Computed values

PBEsol + spin-orbit coupling predicts that Ba4RhAuZn2 intermetallic (No. 187) has a plasma energy of 1.8 eV, a root mean square Fermi speed of 0.34 ×10⁶ m/s, a states of both spins at Fermi level of 0.37 per eV per atom, an electron phonon coupling lambda of 0.17, a transport electron phonon coupling of 0.18 and a phonon energy below which half of the transport coupling lies of 8.1 meV.
DFT (r2SCAN) gives PrRu2Ge2 (praseodymium ruthenium germanide) (No. 139) a plasma energy (a) of 3.6 eV and a plasma energy (c) of 5.7 eV.
DFT (r2SCAN) gives Ni3P (nickel phosphide) (No. 63) a plasma energy (a) of 3.8 eV, a plasma energy (b) of 5.1 eV and a plasma energy (c) of 3.2 eV.
DFT (r2SCAN) predicts that Nb2W3Mo2 intermetallic (No. 166) has a plasma energy of 6.6 eV, a root mean square Fermi speed of 0.80 ×10⁶ m/s, a coupling weighted logarithmic mean phonon energy of 21 meV, a coupling weighted root mean square phonon energy of 23 meV, a lambda times mean square phonon energy of 120 meV² and a phonon energy below which half of lambda lies of 22 meV.
DFT (r2SCAN) gives LaAgGa2Al4 intermetallic (No. 123) a plasma energy of 3.8 eV, a root mean square Fermi speed of 0.64 ×10⁶ m/s, a states of both spins at Fermi level of 0.27 per eV per atom, an electron phonon coupling lambda of 0.38, a transport electron phonon coupling of 0.38 and a phonon energy below which half of the transport coupling lies of 12 meV.
DFT (r2SCAN) predicts that shandite Rh3Tl2S2 has a plasma energy (a) of 2.9 eV and a plasma energy (c) of 3.1 eV.
DFT (r2SCAN) gives TbAl2Ge2 (terbium aluminum germanide) (No. 164) a plasma energy of 4.8 eV, a root mean square Fermi speed of 0.80 ×10⁶ m/s, a coupling weighted logarithmic mean phonon energy of 15 meV, a coupling weighted root mean square phonon energy of 21 meV, a lambda times mean square phonon energy of 140 meV² and a phonon energy below which half of lambda lies of 15 meV.
DFT (r2SCAN) gives Ba4Nb3O10 (barium niobium oxide) (No. 139) a plasma energy of 3.5 eV, a root mean square Fermi speed of 0.52 ×10⁶ m/s, a states of both spins at Fermi level of 0.25 per eV per atom, an electron phonon coupling lambda of 0.23, a transport electron phonon coupling of 0.27 and a phonon energy below which half of the transport coupling lies of 43 meV.
DFT (r2SCAN) gives TaV4W intermetallic (No. 216) a plasma energy of 3.4 eV, a root mean square Fermi speed of 0.55 ×10⁶ m/s, a states of both spins at Fermi level of 0.21 per eV per atom, an electron phonon coupling lambda of 0.11, a transport electron phonon coupling of 0.13 and a phonon energy below which half of the transport coupling lies of 32 meV.
DFT (r2SCAN) gives LuCuIn (P-62m) a plasma energy (a) of 2.7 eV and a plasma energy (c) of 6.1 eV.
DFT (r2SCAN) gives Y3PdAl3Si2 (P-62m) a plasma energy (a) of 3.3 eV and a plasma energy (c) of 2.7 eV.
DFT (r2SCAN) predicts that NbW5 intermetallic (No. 65) has a plasma energy (a) of 6.9 eV, a plasma energy (b) of 6.8 eV and a plasma energy (c) of 6.8 eV.